Simulation summary

Ho3Co3As2P (I41md) by PBE => formation energy per atom -0.93 eV atom⁻¹
MgCuSSe (P3m1) by vdW-DF-cx => formation energy per atom -0.69 eV atom⁻¹
PbCdSe2 (P-6m2) by r²SCAN+rVV10 => formation energy per atom -0.40 eV atom⁻¹
Ti3C2Ge (P63/mmc) by LDA (remark: doubtful: it includes the strain energy of another functional's geometry) => formation energy per atom -0.94 eV atom⁻¹
GeTiO4 (F-43m) by PBEsol => formation energy per atom -2.37 eV atom⁻¹
TeSe (I4/mmm) by PET-MAD-S 1.6 (machine-learned potential) => formation energy per atom 0.11 eV atom⁻¹
Al2InGaS6 (P-6m2) by MACE-MPA-0 (machine-learned potential) => formation energy per atom -0.57 eV atom⁻¹
ordered Mg0.5Zn0.5Te (P3m1) by SevenNet-0 (machine-learned potential) => formation energy per atom -0.69 eV atom⁻¹
vacancy-ordered double perovskite Rb2SnCl6 by SevenNet-0 (machine-learned potential) => formation energy per atom -1.58 eV atom⁻¹ [experiment: formation enthalpy -1529 kJ/mol, or -1.761 eV/atom (single crystal, 298 K)]
Zr2WVN4 (Cm) by rev-vdW-DF2 => formation energy per atom -1.19 eV atom⁻¹
NbMo (Pm-3m) by MACE-MPA-0 (machine-learned potential) => formation energy per atom -0.12 eV atom⁻¹
PbMoS2Se2 (Cm) by PET-OMat-S (machine-learned potential) (remark: doubtful: it includes the strain energy of another functional's geometry) => formation energy per atom -0.24 eV atom⁻¹
Fe2Te3 (P-31c) by LDA (remark: doubtful: it includes the strain energy of another functional's geometry) => formation energy per atom -0.16 eV atom⁻¹
SnGeC3 (R3m) by r2SCAN => formation energy per atom 1.01 eV atom⁻¹
Zn4SeTe3 (P3m1) by PBE (remark: doubtful: it includes the strain energy of another functional's geometry) => formation energy per atom -0.50 eV atom⁻¹
DyMn2P2 (C2/c) by PBE => formation energy per atom -0.61 eV atom⁻¹
CsSr2AsCl2 (P-6m2) by PW91 => formation energy per atom -1.74 eV atom⁻¹
ordered Mg0.5Zn0.5O (R-3m) by MACE-MPA-0 (machine-learned potential) => formation energy per atom -2.13 eV atom⁻¹
Au3Ga (Pm-3m) by PBEsol => formation energy per atom -0.06 eV atom⁻¹
InB4N5 (R3m) by MACE-MPA-0 (machine-learned potential) (remark: doubtful: it relaxed to a cell whose proportions differ from the given one's by over 8%) => formation energy per atom -0.55 eV atom⁻¹
ordered W0.75Mo0.25O3 (Cmmm) by PBE => formation energy per atom -2.15 eV atom⁻¹
ScCoPd (Imma) by PBE => formation energy per atom -0.48 eV atom⁻¹
Pd4SnN4 (P-43m) by PET-OMat-S (machine-learned potential) => formation energy per atom 0.97 eV atom⁻¹
InPtAgGa (F-43m) by PBE => formation energy per atom -0.06 eV atom⁻¹